First-principles data

- CeZnIn (#194): SevenNet-l3i5 (machine-learned potential) formation energy -0.36 eV per atom
- MnFe8Co3Pt4 (#99): PET-OMat-S (machine-learned potential) shear modulus (Hill average) 71.52 GPa, Young's modulus (Hill average) 191.0 GPa, elastic constant C11 274.7 GPa, elastic constant C12 130.3 GPa, elastic constant C13 170.4 GPa, elastic constant C33 248.4 GPa
- palmierite-type Ba3V2O8, under uniaxial strain of +1% in the [1-100] direction: DD-RSH-CAM calculated band gap 7.07 eV; vs measured: unstrained Ba3V2O8 (rhombohedral, R-3m): optical gap 4.0 eV (fundamental absorption boundary, optical absorption)
- SrAg2SnS3Se (#1): evGW0@r2SCAN onset of strong absorption (10 per μm) 2.875 eV, reflectance at 589 nm 21.72 %, refractive index at 589 nm 2.746, extinction coefficient at 589 nm 0.019, refractive index at 193 nm 2.343, extinction coefficient at 193 nm 1.701
- AgGaSe2O8 (#12), +3.6% [001] uniaxial strain, lateral dimensions fixed: TPSS calculated smallest direct gap 1.849 eV
- ordered Sn0.25Ge0.75O2 (#12): rigid-ion Morse (force field) volume 10.0 Å³ per atom
- W2FePt9 (#123): EAM (force field) bulk modulus 232 GPa
- HfSTe (#216): DFT (r2SCAN) shear modulus (Hill average) 22.65 GPa, Young's modulus (Hill average) 57.18 GPa, elastic constant C11 64.43 GPa, elastic constant C12 27.89 GPa, elastic constant C44 26.15 GPa, Poisson's ratio (Hill average) 0.262
- Pt4CoAl5 (#123), lattice parameters set to Rh4CoAl5 values: DFT-PBEsol density of states within about 0.2 eV of the Fermi level 0.383 states/eV per atom, spin polarisation near the Fermi level -1.19 %, shear modulus (Hill average) 54.81 GPa, Young's modulus (Hill average) 154.2 GPa, elastic constant C11 285.8 GPa, elastic constant C12 264.8 GPa
- SnSi2O4 (#26): DFT (r2SCAN) formation energy -2.05 eV per atom
- Ni2Pd4Cu3In3 (#156): revTPSS (remark: doubtful: it includes the strain energy of another functional's geometry) formation energy -0.21 eV per atom
- SrAg3 (#166): SOGGA formation energy -0.11 eV per atom